FrGdZnPo3 (Cmcm, No. 63)
functional: r2SCAN+rVV10
Gd 5d PDOS per atom integrated over occupied states: 1.9
normalized first moment of the occupied Gd 5d projected density of states about the VBM: -2.51 eV
Gd 4f PDOS per atom integrated over occupied states: 7.1
normalized first moment of the occupied Gd 4f projected density of states about the VBM: -5.47 eV
Zn 3d PDOS per atom integrated over occupied states: 10
normalized first moment of the occupied Zn 3d projected density of states about the VBM: -7.09 eV

LaScPt2Al (I-4m2)
functional: r²SCAN
minimum Pt–Al interatomic distance: 2.65 Å
minimum Sc–Pt interatomic distance: 2.65 Å
minimum La–Pt interatomic distance: 3.28 Å